Calculated properties

WPt (P4/mmm, No. 123), (101) slab, 11.4 Å thick film
functional: DFT-PBEsol
electron work function: 5.32 eV

theta-Al2O3 (C2/m), neutral H interstitial, 60-atom cell, O-rich
functional: DFT-r2SCAN
formation enthalpy: 3.44 eV

TaMoS2Te2 (P-6m2), neutral Mo vacancy, 24-atom cell
functional: PBE+D3(BJ)
mean radial displacement of the defect's first coordination shell (positive outward): 0.044 Å
maximum host-atom displacement: 0.067 Å

ScNb2VB4 (Amm2, No. 38), (010) slab, 8.3 Å thick film
functional: DFT-PBEsol
remark: doubtful: it includes the strain energy of another functional's geometry
surface energy σ: 3.41 J/m2

GeSiC (P3m1)
functional: DFT-PBE
formation energy per atom: 0.45 eV atom⁻¹

ordered Cd0.5Hg0.5Te (Pmn2_1, No. 31)
functional: PET-OMat-S+D3(BJ) (machine-learned potential)
V/N: 34.9 A^3/atom

PbSn4Se5 (I4/mmm, No. 139), (110) slab, 6.0 Å thick film
functional: rVV10
ionization potential (IP): 4.02 eV

Mo2Ga5 (P4/mbm, No. 127), (100) slab, 9.1 Å thick film
functional: DFT-PBE
average nearest-neighbor distance ⟨d_NN⟩: 2.623 Å
film thickness t from the outermost nuclear positions: 8.521 Å
shortest nearest-neighbor distance: 2.548 Å

TiNbN2 (I4_1/amd, No. 141)
functional: DFT-r2SCAN
density of electronic states g(E) within roughly 0.4 eV on either side of the Fermi level: 0.462 states/eV per atom

La2B3C (Amm2, No. 38)
functional: DFT-r2SCAN
remark: doubtful: the cell and its end members may not have kept one structure
E_mix (ref. LaC2 and LaB2, both I4/mmm): -38.08 meV/atom

LiAl (I4_1/amd, No. 141), -0.75% biaxial strain in the (001) plane
functional: rev-vdW-DF2
remark: doubtful: the k-mesh, or the interpolation on it, may be too coarse
density of electronic states g(E) within roughly 0.4 eV on either side of the Fermi level: 0.150 states/eV per atom

EuGe2 (P6/mmm, No. 191), (11-20) slab, 6.6 Å thick film
functional: MACE-MPA-0 (machine-learned potential)
surface energy σ: 0.53 J/m2